When rocksalt YN (uniaxially strained by +3% along [001], zero transverse strain) is calculated with rSCAN, the theoretical band gap is 0.55 eV. Measurements on unstrained YN (Fm-3m) find a band gap of 1.5 eV.

When Sr10MgCd (space group I4/mmm) (with the lattice vectors of Ca10MgCd) is calculated with MACE-MPA-0 (machine-learned potential) (remark: without LO-TO splitting), the top optical phonon is 200 cm⁻¹.

When AgKH2 (space group R3m) is calculated with DFT-r2SCAN, the density is 4.268 g/cm³, the mean distance to the nearest neighbour is 2.332 Å, the lattice constant a is 3.256 Å, the lattice constant c is 18.93 Å and the mean distance from the Ag site to its 6 nearest neighbours is 2.305 Å.

When NiCu3Ag2 (space group P-3m1) (-1% uniaxial strain along [0001]) is calculated with r²SCAN+SOC, the volume is 13.3 Å³ per atom.

When Ba2GaAl (space group R3m) (+4.5% biaxial strain in the (0001) plane) is calculated with PET-OMat-S (machine-learned potential), the lowest optical phonon at the zone centre (negative if imaginary) is 27.50 cm⁻¹.

We ran optB88-vdW on SnSiO4 (space group I-4) (at 5 gigapascals) and found that its volume is 13.3 Å³ per atom.

When L12-ordered Au3Cu (biaxial ε∥ = -1%, (110) plane) is calculated with DFT-HSE06, the theoretical band gap is 0.00 eV. As measured, unstrained Au3Cu (ordered L1_2, Pm-3m) has a band gap of 0 eV (metallic, no gap).

We ran r²SCAN+D3(BJ) on MgCdZnO3 (space group Cm) (remark: doubtful) and found that its hole mass (harmonic mean over directions) is 0.727 m_e.

We ran vdW-DF2 on InAgSe2 (space group P2/m) (remark: doubtful: it includes the strain energy of another functional's geometry) and found that its energy of formation is -0.24 eV per atom. In the lab, InAgSe2 (I-42d) shows a formation enthalpy of -241.8 kJ/mol, or -0.6265 eV/atom.

We ran DFT-r2SCAN on ZnSc2In (space group Cmcm) (remark: doubtful: the cells may differ in a second way, such as a distortion that only some of them made, so their differences needn't come from the stated change) and found that its electron-phonon coupling constant λ is 0.213 and its electrons' mean free path at 300 K is 6.338 nm.

When Mg2Si (space group Fm-3m) (+1.5% biaxial strain in the (110) plane) is calculated with PET-OMAD-S (machine-learned potential), the lowest optical phonon at the zone centre (negative if imaginary) is 243.5 cm⁻¹.

We ran DFT-r2SCAN on B1 ScSe (biaxial ε∥ = -1%, (001) plane) and found that its density of states within about 0.2 eV of the Fermi level is 0.587 states/eV per atom, its mean Fermi velocity is 6.746 10⁵ m/s, its energy relative to the unstrained cell is 3.069 meV/atom and its mean in-plane stress, positive in tension is -2.500 GPa.